Formula  System  Theory  Remark  Result
Zn-precovered Mo(110) (14.3 Zn per nm²) with adsorbed MoCl₅  1.12 nm² of surface per periodic cell  RPBE//rev-vdW-DF2  the same calculation in rev-vdW-DF2 missed its lab check on clean surfaces  Ead (negative = bound) -1.27 eV
AlCl₃ adsorbed on freestanding monolayer h-BN  non-dissociative adsorption, θ = 0.74 nm⁻²  RPA+rSE@PBEsol//r2SCAN+rVV10  not checked against measurements; counts from the monomer, though the vapour can be largely dimers  energy of adsorption, negative when adsorption is favorable -0.79 eV
SiH2I2 adsorbed on Si-terminated Mo3Si(110)  -  rev-vdW-DF2  this method missed its lab check; some starts fell apart, so it may be short-lived  Ead (negative = bound) -1.87 eV; formation energy relative to HI(g), SiH₄(g) and H₂(g) -3.21 eV
H₂O adsorbed on Rh(111) with a precoverage of 9.9 CO nm⁻²  1.01 nm² of surface per periodic cell  rev-vdW-DF2  this method missed its lab check on clean surfaces  Ead (negative = bound) -0.78 eV; E_ads − E_ads(clean surface), positive if weaker -0.27 eV
atomic Cl adsorbed on hydroxylated α-Al2O3(0001), with 15.3 bridging OH per nm²  adsorbate loading of 0.73 per nm²  rev-vdW-DF2//r2SCAN+rVV10  not checked against measurements  energy of adsorption, negative when adsorption is favorable -1.17 eV; adsorption energy with respect to 1/2 Cl₂(g) 0.24 eV
ZnMe2 adsorbed on α-cristobalite SiO2(101) with 2.4 OSiMe3 and 2.4 OH per nm²  non-dissociative adsorption, θ = 0.61 nm⁻²  RPBE-D3//r2SCAN+rVV10  not checked against measurements; distant slab atoms move, so it may depend on the cell's size; one of several forms of this termination  energy of adsorption, negative when adsorption is favorable -0.52 eV
RuCp2 adsorbed on hydroxylated monoclinic HfO2(-111), with 2.3 terminal OH, 2.3 bridging OH and 2.3 H2O per nm²  non-dissociative adsorption, θ = 0.76 nm⁻²  ωB97M-V//r2SCAN+rVV10  not checked against measurements  energy of adsorption, negative when adsorption is favorable -0.85 eV
Sn(NMe2)4 adsorbed on Si(110), with one H on each top Si atom  non-dissociative adsorption, θ = 0.80 nm⁻²  r2SCAN+rVV10  not checked against measurements  energy of adsorption, negative when adsorption is favorable -0.56 eV
1-dimethylamino-2-propanol adsorbed on bare Cu(111)  non-dissociative adsorption, θ = 1.14 nm⁻²  vdW-DF2  the same calculation in r2SCAN+rVV10 missed its lab check  energy of adsorption, negative when adsorption is favorable -0.57 eV
β-phase Si₃N₄(0001) with 6.0 OH and 6.0 NH per square nanometre and CO₂ adsorbed on it  non-dissociative adsorption, θ = 0.67 nm⁻²  r2SCAN+rVV10  not checked against measurements; the surface is metastable, as it has a lower form  energy of adsorption, negative when adsorption is favorable -0.31 eV
SiBr₃Cl adsorbed on tetragonal MoSi₂(110) with mixed Mo/Si termination  -  rev-vdW-DF2  this method missed its lab check  Ead (negative = bound) -2.47 eV; formation energy relative to HCl(g), SiH₄(g), HBr(g) and H₂(g) -5.50 eV
single Br atom adsorbed on Si-terminated C54 TiSi₂(111) at a precoverage of 18.4 Si nm⁻²  1.36 nm² of surface per periodic cell  rev-vdW-DF2  this method missed its lab check on clean surfaces; the surface itself rearranges; the layer rearranges into a lower form than its reference; an adsorbed state may be short-lived; the layer is metastable  Ead (negative = bound) -3.55 eV; E_ads − E_ads(clean surface), positive if weaker -0.69 eV